First-principles data

We ran DFT (LDA) on trigonal Ga₂CS in P3m1 (+3.6% (101̄0) biaxial strain) and found that its calculated smallest direct gap is 1.046 eV.
We ran DFT (PBEsol) on InGaAlP3 in Imm2 (on the lattice of InGaAlAs3) and found that its calculated smallest direct gap is 0.813 eV.
When RuFe2Pd in P4/mmm is calculated with DFT (PBE) (remark: not the ground state), the density is 9.671 g/cm³, the mean distance to the nearest neighbour is 2.590 Å, the lattice constant a is 3.015 Å, the lattice constant c is 6.031 Å and the mean distance from the Pd site to its 14 nearest neighbours is 2.809 Å.
We ran GFN1-xTB (tight binding) on GeSi7C8 in P3m1 and found that its mean electron effective mass is 0.60 m_e.
When monoclinic CoRu₃Si₄ in Pm (-1.5% [100] uniaxial strain) is calculated with CHGNet 0.3.0 (machine-learned potential), the volume is 13.1 Å³/atom.
We ran DFT (PBEsol) on RuCuAl12 in Amm2 (at 5 GPa) and found that its lowest optical phonon at the zone centre (negative if imaginary) is -38.53 cm⁻¹.
We ran DFT (PBEsol) on cubic MnCoNi₂ in F4̄3m and found that its net magnetic moment is 1.38 μB/atom.
As measured, Mg2Ge (Fm-3m) has a smallest direct gap of 1.64 eV. We ran hybrid DFT (HSE06) on antifluorite Mg2Ge in Fm-3m and found that its calculated smallest direct gap is 1.745 eV.
When hexagonal Zr₅CuPb₃ in P6₃/mcm (at p = 0.5 GPa) is calculated with EAM (force field) (remark: doubtful: it relaxed to a cell whose proportions differ from the given one's by over 8%; without LO-TO splitting), the highest zone-center phonon frequency is 229 cm-1.
We ran HSE06@PBE on tetragonal SnSi₂C₃ in I4̄m2 (+2.4% (001) biaxial strain) and found that its calculated band gap is 2.16 eV.
We ran DFT (PBE) on tetragonal Ca₂TiSnO₆ in P4/mmm (remark: doubtful) and found that its mean electron effective mass is 1.88 m_e.
We ran GW (G₀W₀@PBE) on orthorhombic ordered Ge₀.₅Si₀.₅O₂ in Cmmm and found that its calculated band gap is 5.05 eV.
We ran DFT (PBEsol) on tetragonal FePd₃Ni₃Al in P4̄m2 and found that its lattice constant a is 3.686 Å, its lattice constant c is 7.388 Å, its density is 9.564 g/cm³ and its mean distance to the nearest neighbour is 2.576 Å.
We ran rSCAN on a 2D sheet of ordered In₀.₅Ga₀.₅Se and found that its calculated band gap is 1.88 eV.
When Pt4Ni4GeSi7 in Pm is calculated with DFT (PBE), the volume is 14.0 Å³/atom.
We ran MACE-MPA-0+D3(BJ) (machine-learned potential) on monoclinic LiPSe₂ in Cm (remark: without LO-TO splitting) and found that its highest zone-center phonon frequency is 352 cm-1.
When tetragonal CsLiAu₂Cl₆ in I4̄m2 is calculated with DFT (r2SCAN), the lattice constant a is 7.336 Å, the lattice constant c is 10.81 Å, the density is 4.263 g/cm³, the mean distance to the nearest neighbour is 2.602 Å, the shortest distance from Cs to its first shell of neighbours is 3.689 Å and the longest distance from Cs to its first shell of neighbours is 3.754 Å.
We ran PET-OMAD-S (machine-learned potential) on orthorhombic Ti₂CdPb in Imma and found that its shear modulus (Hill average) is 38.19 GPa, its Young's modulus (Hill average) is 101.0 GPa, its highest zone-centre vibration of the computed cell is 239.3 cm⁻¹ and its energy relative to the Pmmm order is -9.752 meV/atom.
We ran DFT (PBE) on tetragonal Mn₂GaAl₂Ge in P4mm and found that its net magnetic moment is 0.64 μB/atom.
When Pd2Ni3 in C2/m (spins ferromagnetic) is calculated with WC, the formation energy is 0.05 eV/atom.
We ran DFT (r2SCAN) on monoclinic MnNbSn₂ in P2₁ (remark: doubtful: it includes the strain energy of another functional's geometry) and found that its formation energy is -0.01 eV/atom.
When monoclinic HfVSe₄ in Pc is calculated with DFT (PBE) (remark: doubtful: it includes the strain energy of another functional's geometry), the formation energy is -0.80 eV/atom.
We ran vdW-DF-C09 on tetragonal bismuth niobate in P4̄m2 (remark: doubtful: it includes the strain energy of another functional's geometry) and found that its formation energy is -2.11 eV/atom.
We ran DFT (PBE) on cubic titanium hydride (-2.25% (110) biaxial strain) and found that its lowest optical phonon at the zone centre (negative if imaginary) is 1023 cm⁻¹.